Simulation summary

Within optB86b-vdW, the (10-11) face of SnGe2As3 (space group P-3m1, No. 164) is found to have a surface formation energy of 0.5 J/m².
The (10-11) face of double hexagonal close-packed La was studied in DFT-r2SCAN, where its surface formation energy equals 0.8 J/m².
The (112) surface of Fe5Si2B (space group I4/mcm) was studied in DFT-r2SCAN, where its surface formation energy equals 2.0 J/m².
Within DFT-r2SCAN, the (001) face of NdIn3Al8Sb12 (space group P1, No. 1) is found to have a surface formation energy of 0.6 J/m².
The (11-20) surface of CsK2 (space group P63/mmc) was studied in r2SCAN+rVV10, where its surface formation energy equals 0.1 J/m².
Within r2SCAN+rVV10, the (101) surface of HfCd7In16Ge8As32 (space group I-42m) is found to have a surface formation energy of 0.9 J/m².
The (010) face of Ni5(PO4)4 (space group P-1, No. 2) was studied in DFT-r2SCAN, where its surface formation energy equals 0.5 J/m².
Within DFT-r2SCAN, the (010) face of Cu2SiTeS2 (space group Cmc21, No. 36) is found to have a surface formation energy of 0.3 J/m².
Within DFT-r2SCAN, the (110) face of CoGa4Al (space group I4/mcm, No. 140) (spin-paired calculation) is found to have a surface formation energy of 1.0 J/m².
Within DFT-r2SCAN, the (041) surface of La2Cu2Ge3 (space group Cmcm) is found to have a surface formation energy of 1.1 J/m².
The (310) surface of V8N (space group P42/mnm) was studied in DFT-r2SCAN, where its surface formation energy equals 3.0 J/m².
Within DFT-r2SCAN, the (101) face of NaYIrO4 (space group Pnma, No. 62) is found to have a surface formation energy of 1.4 J/m².